At the r²SCAN level, ordered Sb2Se1.5Te1.5 [#71] shows an E_f of 0.02 eV/atom.

According to SevenNet-0 (machine-learned potential), Y2C3N6 [#12] has an E_f of -0.88 eV/atom.

At the DFT-LDA level, Cs3As [#185] (remark: doubtful: it includes the strain energy of another functional's geometry) shows an E_f of -0.36 eV/atom.

According to r²SCAN, LaSc2Ga4 [#71] has an E_f of -0.71 eV/atom.

At the PET-OMat-S (machine-learned potential) level, TaCu2 [#191] shows an E_f of 0.04 eV/atom.

At the r²SCAN level, Hf3Si2 [#127] shows an E_f of -0.84 eV/atom.

According to HSE, AgCuS [#62] (remark: doubtful) has an E_f of -0.24 eV/atom.

According to SCAN, Cs4Au4I3Br9 [Amm2] (remark: doubtful: it includes the strain energy of another functional's geometry) has an E_f of -1.12 eV/atom.

At the r²SCAN level, Ga5AlP4As2 [#6] shows an E_f of -0.53 eV/atom.

At the r²SCAN level, Fe2Co2Pd4As3P [Fmm2] shows an E_f of -0.25 eV/atom.

At the r2SCAN+rVV10 level, Ba2V3O9 [#4] (remark: doubtful: it includes the strain energy of another functional's geometry) shows an E_f of -3.00 eV/atom.

At the HSE level, Be2Cd3SSe4 [#44] shows an E_f of -0.77 eV/atom.

According to r²SCAN, CrPS4 [#12] (remark: doubtful: it includes the strain energy of another functional's geometry) has an E_f of -0.63 eV/atom.

At the SevenNet-l3i5 (machine-learned potential) level, Au2Ag3Zn6 [#12] shows an E_f of -0.08 eV/atom.

According to GGA-PBEsol, Sc8AsPS4 [#38] has an E_f of -1.62 eV/atom.

At the GGA-PBEsol level, WCrB2 [I41md] shows an E_f of -0.50 eV/atom.